- interfacial Ag at coincident Mo(110)/3C-SiC(111) (Si-terminated), most stable solute position, Γ = 1/0.84 atoms/nm², 6:5 interface supercell, twisted by 19.5°, SiC lattice strained 2.3% and 0.2%: DFT (r2SCAN) (remark: an idealized interface, with no sites tried inside the SiC) distance between the silver solute and its closest molybdenum neighbor 2.55 Å, distance between the silver solute and its closest silicon neighbor 2.60 Å, distance between the silver solute and its closest carbon neighbor 2.63 Å, Bader partial charge of the Ag impurity atom -0.30 e, Hirshfeld magnetic moment on the Ag solute atom 0.00 Bohr magnetons, Voronoi polyhedral volume of the Ag solute atom 17.7 Å3